GdSc2ZnN (P4/mmm), at 7.5 GPa | LDA+U | net spin moment 1.48 μB per atom
MnPd5Si (P4/mmm, no. 123), under biaxial strain of +2.4% in the (001) plane | PBEsol | net spin moment 0.58 μB per atom
Mn5HgSe3Te3 (P3m1, no. 156) | HSE06 | net spin moment 2.08 μB per atom
EuCo4P3 (P4/mmm, no. 123), under biaxial strain of -1% in the (001) plane | r²SCAN | net spin moment 0.86 μB per atom
Ti2Ag (Cmcm, no. 63) | vdW-DF-cx | net spin moment 0.02 μB per atom
RuCuCo (P3m1, no. 156) | TM | net spin moment 0.53 μB per atom
inverse trirutile WV2O6, -0.75% axial strain in the [100] direction | PBEsol | net spin moment 0.40 μB per atom
BaIrF6 (R-3m, no. 166) | LDA | net spin moment 0.12 μB per atom
CrNbO3 (R-3c) | PBEsol | net spin moment 0.92 μB per atom
V2Pt3S4Se6 (P3m1, no. 156), under biaxial strain of +0.75% in the (0001) plane | HSE06+D3(BJ) | net spin moment 0.14 μB per atom
Gd3SbO7 (Cmcm, no. 63) | r2SCANh | net spin moment 1.91 μB per atom
Fe2Pd3 (Cmcm, no. 63), magnetic moments in a 90° spiral | LDA | net spin moment 0.00 μB per atom
FeCo7 (Fm-3m, no. 225) | LAK | net spin moment 1.93 μB per atom
Tm3PbGe (Pm-3m) | r²SCAN | net spin moment 0.97 μB per atom
TiNbMo2O6 (R3, no. 146) | r2SCAN-L | net spin moment 0.30 μB per atom
CdMnSn (P4/nmm) | HSEsol (remark: not the ground state) | net spin moment 0.00 μB per atom
TiMn2Ga (Fm-3m) | r2SCAN+SOC (remark: doubtful) | net spin moment 1.21 μB per atom
Fe5Si (C2/m, no. 12), ferromagnetically ordered | r²SCAN | net spin moment 2.07 μB per atom
MoRuCo (P63/mmc), on the lattice of TaRuCo | PBEsol | net spin moment 0.00 μB per atom
Fe5Co4Pt (P4/mmm, no. 123) | LDA | net spin moment 2.07 μB per atom
ZrNbVN3 (Imm2, no. 44), under biaxial strain of -2.4% in the (001) plane | rSCAN | net spin moment 0.24 μB per atom
LaNi4Ag (F-43m, no. 216), lattice parameters set to LaPt4Ag values | r²SCAN | net spin moment 0.27 μB per atom
FeCo5Al4 (P4/mmm, no. 123), at a pressure of 5 GPa | PBEsol | net spin moment 0.50 μB per atom
TaNbCo3Ni3 (Amm2) | LDA (VWN) | net spin moment 0.00 μB per atom